According to ωB97X-D3(BJ), the gas-phase protolysis Nb(N(CH3)2)5 + CH3CH(CH3)OH → Nb(CH3CH(CH3)O)(N(CH3)2)4 + HN(CH3)2 has a length of the newly formed Nb–O bond in the first product of 1.94 Å, a Mayer bond order of the first product's new niobium–oxygen bond of 0.89, a Hirshfeld charge of Nb in the first product of 0.88 e, a H-N distance (new bond, second product) of 1.01 Å and a H-N Mayer BO (bond formed, product 2) of 0.98.